Formula & Symmetry & Functional & Elastic stiffness constant C$_{44}$ [GPa] & ν$_{H}$ & Longitudinal wave velocity of the polycrystalline aggregate [km/s] & Transverse acoustic velocity v$_{T}$ in polycrystalline form [km/s] & θ$_{D}$ from the mean sound velocity [K] \\
\hline
TaAlN2 & P-3m1 & MACE-MPA-0 (machine-learned potential) & 106.3 & 0.262 & 6.838 & 3.884 & 601.1 \\
rhombohedral Hf$_{2}$MgO$_{6}$Zn & No. 146 & MACE-MPA-0 (machine-learned potential) & 40.90 & 0.339 & 5.385 & 2.660 & 389.9 \\